First-principles data

compound & case & theory & remark & result \\
\hline
O at an interstitial site in a-InGaZnO$_4$ & at a site where it rests at charge 0 as a peroxide ion, with O bonded to Ga at 1.86 Å, and O bonded to Zn at 2.01 Å, In at 2.15 Å & DD-PBE0 & a learned potential made the glass; not checked against measurements, and a related check on crystals missed; a single hole may be bound too weakly; one site in one model & correlation energy U -0.89 eV \\
V_O centre in the near-interface region of the SiO$_2$/4H-SiC(11$\bar{2}$0) system & z = 4.7 Å into a-SiO$_2$ (z = 0 at interface 2), bonding neighbors: 2 Si & HISS & one site in one model; not converged with the cell's size; the same calculation in HSE06 missed its lab check & effective U for charge state +1 -1.58 eV \\